Simulation summary

Crystal	Space group	System	Method	Remark	Result
β-gallium sesquioxide	C2/m	C-Mg pair (CO–MgGa), charge 0, spin 1/2, on the O site with 3 Ga at a mean 1.91 Å and the Ga site with 6 O at a mean 2.00 Å, about C1 symmetry, nucleus: O with 1 C at 1.42 Å and 2 Ga at 1.91 to 2.17 Å, 1.42 Å from the atom with the most spin	DFT-HSE06	-	local p-channel spin population (PAW-sphere projection) 0.095 electrons
B at an W site in a-Ru$_{46}$W$_{28}$N$_{26}$	-	arithmetic mean over sites	PBEsol on r2SCAN geometries	not checked against measurements; a learned potential made the glass; only 1 site gave a value; sites were chosen for an easy hop of the host's atom	barrier to jump into a neighbouring W vacancy 1.99 eV
S/Nb(110) with 13.0 S atoms nm⁻² adsorbed on the originally clean surface	-	A = 0.92 nm² per surface cell	rev-vdW-DF2//r2SCAN+rVV10	a rebuilt layer, which a real surface needn't reach; r2SCAN+rVV10 missed its lab check on level shifts	φ 4.29 eV; shift in work function (ΔΦ) caused by the surface modification -0.42 eV
amorphous indium gallium oxide with an atomic In:Ga ratio of 3:1	-	O atom (of a hydroxyl; neighbours In at 2.18 Å (which has 6 O), In at 2.20 Å (5 O), In at 2.33 Å (6 O); H at 0.971 Å; 0.97 Å from the defect) at interstitial H (charge +1; as a hydroxyl; nearest metals In at 2.7 Å, In at 2.7 Å, In at 2.8 Å, Ga at 3.1 Å and In at 3.5 Å)	LAK on r2SCAN geometries	such values missed their lab check; a learned potential made the glass	¹⁷O quadrupole coupling C_Q (eQV_zz/h) -6.54 MHz; quadrupolar asymmetry parameter η$_{Q}$ 0.15
alpha-quartz GeO2	P3121	Mg on Ge's site, charge +1, spin 3/2, about C2 symmetry, nucleus: O with 1 Ge at 1.82 Å and 1 Mg at 1.97 Å, with the most spin, mean of 2 alike	r2SCAN on HSE06 geometries	a lower, rearranged state exists; the ground state is unsure	¹⁷O quadrupole coupling constant -13.4 MHz; Voronoi spin population of the atom 0.853 electrons
fluorinated (111) facet of bixbyite In$_{2}$O$_{3}$ carrying 3.4 F per square nanometre	-	ligand transfer F* + Hacac → acac* + HF, which hands acac to a top In atom (originally bonded to 3 O and 3 F), A = 1.78 nm² per surface cell	r2SCAN+rVV10	the ligand ends on another atom	zero-point contribution to the reaction energy with reactants and products both at infinite separation -0.09 eV
monoclinic hafnium(IV) oxide	-	Nb-Si pair (NbHf–SiHf), charge -1, spin 1, about C1 symmetry, nucleus: O with 2 Hf at 2.01 to 2.07 Å and 1 Nb at 2.15 Å, 2.15 Å from the atom with the most spin	DFT-HSE06	-	local p-channel spin population (PAW-sphere projection) 0.013 electrons
ordered inverse spinel dizinc stannate	P4$_{1}$22	B on the Sn site (BSn), using elemental reference phases for the atomic chemical potentials	r2SCAN with HSE06 band edges	not checked against measurements	defect formation energy E^f for a mid-gap Fermi level 1.22 eV; most stable charge state with the Fermi level at midgap -1 e
zinc-blende GaAs	F-43m	interstitial N, net spin 0 μB at charge +1 and 1 μB at charge 0, in a metastable form at charge +1	DFT-r2SCAN	one charge would lose its carrier to a band; such barriers missed their lab check, and real ones can be far lower	classical barrier for electron capture at charge state +1 (configuration-coordinate diagram) 2.27 eV; E$_{b}$,p (classical, CC diagram, q = 0 before capture) 0.11 eV; ΔE$_{b}$ for h⁺ capture (Marcus), initial charge state 0 0.11 eV
Al(C2H5)I2 adsorbed on Al/Cu-terminated θ-CuAl2(101)	-	-	detailed balance with unit sticking on r2SCAN+rVV10//rev-vdW-DF2	the same calculation in rev-vdW-DF2 missed its lab check on binding energies; some starts fell apart, so it may be short-lived	log10(k$_{des}$/s⁻¹) at 200 °C -4.0; log10(k$_{des}$/s⁻¹) at 300 °C -0.3; log10(k$_{des}$/s⁻¹) at 400 °C 2.3
HfZrO4	Pc	Zn on Hf's site, net spin 1 μB at charge -1 and 0 μB at charge -2	DFT-HSE06	one charge is never the lowest (negative U); the carrier changes its orbital on the way; such barriers missed their lab check, and real ones can be far lower	classical barrier for electron capture at charge state -1 (configuration-coordinate diagram) 2.07 eV; Marcus activation energy for electron capture by the defect in charge state -1 2.36 eV
amorphous indium zinc oxide with an atomic In:Zn ratio of 5:1	-	H atom (neighbours In at 1.87 Å (which has 5 O), In at 1.88 Å (3 O); nearest O at 2.59 and 2.63 Å) at an O vacancy holding two H (charge 0; as two H on metals; the missing O was bonded to 3 In; nearest metals In at 1.8 Å, In at 2.2 Å, In at 2.3 Å, In at 3.1 Å and In at 3.3 Å)	HSE06 on r2SCAN geometries	such values missed their lab check, which had only other elements; a learned potential made the glass; includes a lasting rearrangement of the glass	²H NMR quadrupolar coupling parameter C_Q 0.070 MHz; quadrupolar asymmetry parameter η$_{Q}$ 0.21
silicon vacancy near the interface of pseudomorphic silicon on Si$_{0.75}$Ge$_{0.25}$(001)	-	7.6 Å deep in Si$_{0.75}$Ge$_{0.25}$ from interface 1, site coordinated by 1 Ge and 3 Si	DFT-r2SCAN	one site in one model; a broken-symmetry spin state; the same calculation in HSE06 missed its lab check	disproportionation energy U_eff for 2 D^q → D^(q+1) + D^(q−1), q = +1 0.12 eV; disproportionation energy U_eff for 2 D^q → D^(q+1) + D^(q−1), q = 0 0.43 eV; disproportionation energy U_eff for 2 D^q → D^(q+1) + D^(q−1), q = -1 0.28 eV
amorphous-phase HfAl$_{2}$O$_{5}$	-	one Ne atom	rev-vdW-DF2 on r2SCAN+rVV10 geometries	not checked against measurements; a learned potential made the glass	E$_{sol}$ (most stable site, vs. free gas, < 0 if bound, median of 5 cells) 0.70 eV
alpha-aluminum(III) oxide	R-3c	Si-H pair (Si$_{Al}$–H$_{i}$), overall spin moment 0 μB when the defect charge is 0, 1 μB when it is -1	DFT-r2SCAN	such values missed their lab check	ΔE$_{rel}$ at q = 0, initial geometry q = -1 1.71 eV; Huang–Rhys factor for lattice relaxation after the charge-state change -1 → 0, evaluated in charge state 0 23; accepting-mode phonon energy ħΩ for charge state 0, along the 0/-1 configuration coordinate 67 meV; accepting-mode phonon energy ħΩ for charge state -1, along the 0/-1 configuration coordinate 66 meV; spectral width of the emission at T = 0 K (h⁺ capture, initial q = -1) 0.81 eV
Si diffusion along the coincidence interface of Rh(111) with N-terminated WC-type TaN(0001)	-	16:13 heterointerface supercell, azimuthal angle 13.9°, misfit strain of 1.5% and 1.5% accommodated in TaN	DFT-r2SCAN	this method missed its lab check; an idealized interface	E$_{seg}$ relative to the most stable bulk Rh site (negative = bound) -0.28 eV
cubic carbon (C)	Fd-3m	Si substituting for C at the 30° Shockley partial, Burgers vector 1/6⟨112⟩, line along ⟨110⟩, glide plane (111), core structure: glide set, with its core atoms paired along the line, one defect per 10.1 Å of line	DFT-r2SCAN	this method missed its lab check in Si	segregation energy to the dislocation for charge state 0, sign chosen so that positive means attraction 1.75 eV
Ge dangling bond back-bonded to three Ge atoms near the HfO$_{2}$/Ge(001) interface	-	0.7 Å into the Ge from interface 2, the lower (001) face of Ge against HfO2, total charge 0, reaction: Ge-H + H′2 → Ge-H′ + HH′	HISS	one path at one site in one model; an end point may not be fully relaxed; the path dips below its start; not checked against measurements	initial-state energy E$_{IS}$ referenced to the isolated neutral passivated dangling bond and H$_{2}$(g) 0.07 eV
hexagonal titanium (Ti)	P6$_{3}$/mmc	Al substituting for Ti at the I2 intrinsic stacking fault on (0001)	DFT-r2SCAN	not checked against measurements; this method probably overstates the magnetism	segregation energy at the site closest to the fault plane (negative = bound) -0.206 eV
hexagonal zirconium boride (ZrB$_{2}$)	P6/mmm	Cr diffusion via vacancies, substitutional on the Zr site, paired with a Zr vacancy, chemical potentials limited by the elemental phases or spontaneous vacancy formation, competing compounds neglected	DFT-r2SCAN	this method missed its lab check; may not be converged with the cell's size; diffusion in real samples may be far faster	diffusion activation energy at the equilibrium vacancy concentration under Zr-rich conditions 10.23 eV; diffusion activation energy at the equilibrium vacancy concentration under B-rich conditions 7.03 eV
tetragonal AlGaSb$_{2}$	P-4m2	N on the Sb site (NSb), alloy with ordered site occupancies	G0W0 from r2SCAN + r2SCAN+rVV10 relaxation energies	spin-orbit coupling matters here, and is left out; a charge may not be stable; not converged with the cell's size; not checked against measurements	acceptor level (0/-1) above E$_{v}$ 1.13 eV; double acceptor level (-1/-2) above E$_{v}$ 1.10 eV
amorphous indium gallium oxide with an atomic In:Ga ratio of 1:2	-	Ga atom (bonded to 5 O; 3.36 Å from the defect) (the higher in coupling of 2 such) at an O vacancy holding one H (charge -1; as H on metal; the missing O was bonded to 2 In and 2 Ga; nearest metals In at 1.8 Å, Ga at 2.0 Å, In at 2.1 Å, Ga at 2.5 Å and Ga at 3.7 Å)	HSE06 on r2SCAN geometries	such values missed their lab check; a learned potential made the glass; metals trap two of the electrons, and in HSE06 such forms are almost never as stable as charge +1	C_Q (e²qQ/h) of ⁷¹Ga -10.3 MHz
HF$_{2}$⁻-induced Si–Si cleavage of SiH(SiH$_{3}$)$_{2}$-SiH$_{3}$ in water (cluster model for Si)	-	1 M etchant, 2 more waters treated explicitly, associative channel	r2SCAN-D4/SMD//B3LYP-D4	this method missed its lab check	ΔG(separated reactants → reactant complex) at 25 °C 29.3 kJ mol⁻¹; ΔG of TS1 for Si-F bond formation at 25 °C with respect to the separate reactants 75.2 kJ mol⁻¹; free energy of intermediate 1 (adduct) at 25 °C with respect to the separated reactants 69.5 kJ mol⁻¹; free energy of the Si–Si cleavage transition state TS2 at 25 °C relative to the reactants at infinite separation 108.8 kJ mol⁻¹; relative Gibbs energy ΔG of INT2 (bond cleaved, incoming group bound to the central atom, 25 °C, separated reactants as zero) 109.2 kJ mol⁻¹; Gibbs free energy of TS3 (H transfer) relative to the separated reactants at 25 °C 109.8 kJ mol⁻¹
reaction TiCpCl3* → TiCpCl2* + Cl* on Al-terminated γ-TiAl(110) precovered with 17.5 Al per nm²	-	lateral cell area: 1.37 nm²	rev-vdW-DF2	this method missed its lab check on clean surfaces' barriers; an adsorbed state may be short-lived	forward activation barrier from the adsorbed reactant 0.05 eV